Simulation summary

| Crystal | System | Theory | Remark | Result |
|---|---|---|---|---|
| NiB/Si(001) | - | r²SCAN with HSE06 band edges | this method failed its lab check | electron barrier 0.53 eV; hole barrier 0.59 eV |
| monolayer SnS on TaS2 | - | r²SCAN+rVV10 with HSE06 band edges | this method failed a lab check: a barrier's change between two contacts, against spectra | electron barrier 1.899 eV; hole barrier 0.238 eV |
| CuZn(110)/polar orthorhombic hafnia-structured ZrO2(100) interface | - | r²SCAN+rVV10 with HSE06 band edges | - | electron barrier 1.23 eV |
| Cr3Si/BeTe(001) | - | r²SCAN with HSE06 band edges | this method failed a lab check: a barrier's change between two contacts on one III–V crystal; this method failed a lab check: a barrier's change between two nitrides or other such compounds on Si or Ge | electron barrier 2.30 eV; hole barrier 0.10 eV |
| Ni(111) on NaTaO3(120) (orthorhombic perovskite structure) | - | r²SCAN+rVV10 with HSE06 band edges | - | electron barrier 0.50 eV |
| C49-TiSi2/AlGaN2(0001) | - | r²SCAN with HSE06 band edges | this method failed its lab check | electron barrier 1.33 eV; hole barrier 2.86 eV |
| Pm-3m SrTl(111) on R-3c Ga2O3(0001) | - | r²SCAN+rVV10 with HSE06 band edges | this method failed a lab check: a barrier's change between two metals on one substrate | electron barrier 0.69 eV; hole barrier 3.94 eV |
| HfMo2/Ge(001) | - | r²SCAN with HSE06 band edges | this method failed its lab check | electron barrier 0.40 eV; hole barrier 0.25 eV |
| C2/m Ni3Sn4(100) on Pnna BiNbO4(100) | - | r²SCAN+rVV10 with HSE06 band edges | this method failed a lab check: a barrier's change between two metals on one substrate | electron barrier 1.24 eV; hole barrier 2.90 eV |
| Pm-3m LaPb3(100) on P42/mnm Bi2MgO6(100) | - | r²SCAN+rVV10 with HSE06 band edges | this method failed a lab check: a barrier's change between two metals on one substrate | electron barrier -1.10 eV; hole barrier 2.16 eV |
| Pm-3m ThTe(100) on P21/c TaON(111) | - | r²SCAN+rVV10 with HSE06 band edges | this method failed a lab check: a barrier's change between two metals on one substrate | electron barrier 0.13 eV; hole barrier 2.95 eV |
| Cl_i at the TiSi(001)/Si(111) interface | 1.95×10¹⁴ per cm² | r²SCAN | another sort of site lies lower; a lone dopant may differ; an idealized interface; this method failed its lab check | electron barrier 0.08 eV; hole barrier 0.69 eV |
| Ir3Si4(100) [Pnma] deposited on ZnSe(100) [F-43m] | - | r²SCAN+rVV10 with HSE06 band edges | this method failed a lab check: a barrier's change between two metals on one substrate | electron barrier 0.95 eV; hole barrier 1.39 eV |
| TaN on AlAs(001) | - | r²SCAN with HSE06 band edges | this method failed a lab check: a barrier's change between two contacts on one III–V crystal; this method failed a lab check: a barrier's change between two nitrides or other such compounds on Si or Ge | electron barrier 1.00 eV; hole barrier 0.99 eV |
| Nb3Au on BP(001) | - | r²SCAN with HSE06 band edges | this method failed its lab check | electron barrier 1.04 eV; hole barrier 0.91 eV |
| NdTe(100) [Fm-3m] deposited on AgAlTe2(110) [I-42d] | - | r²SCAN+rVV10 with HSE06 band edges | this method failed a lab check: a barrier's change between two metals on one substrate; 4f levels left out | electron barrier 0.67 eV; hole barrier 1.29 eV |
| Ta5Si3/Si(111), with Zr segregated at the interface | - | r²SCAN with HSE06 band edges | this method failed its lab check | electron barrier 0.34 eV; hole barrier 0.78 eV |
| TiNi/Ge(110) | - | r²SCAN with HSE06 band edges | this method failed its lab check | electron barrier 0.49 eV; hole barrier 0.16 eV |
| ErSb/3C-SiC(110) | - | r²SCAN with HSE06 band edges | this method failed its lab check; 4f levels left out | electron barrier 0.61 eV; hole barrier 1.62 eV |
| Fe(110)/BaWO4(001) interface | - | r²SCAN+rVV10 with HSE06 band edges | - | electron barrier 1.74 eV |
| Cmcm CaTi2O4(001) on R-3c Al2O3(01-12) | - | r²SCAN+rVV10 with HSE06 band edges | this method failed a lab check: a barrier's change between two metals on one substrate | electron barrier 2.72 eV; hole barrier 5.48 eV |
| Yb3Si5 on ZnTe(001) | - | r²SCAN with HSE06 band edges | this method failed a lab check: a barrier's change between two contacts on one III–V crystal; this method failed a lab check: a barrier's change between two nitrides or other such compounds on Si or Ge | electron barrier 0.80 eV; hole barrier 1.16 eV |
| Lu/AlN(000-1) | - | r²SCAN with HSE06 band edges | this method failed its lab check | electron barrier 1.60 eV; hole barrier 4.01 eV |
| amorphous Al0.6Mg0.4O1.3 on SiGe | - | r²SCAN with hybrid band edges | a learned potential made the glass; this method failed its lab check | electron barrier 2.269 eV; hole barrier 3.703 eV |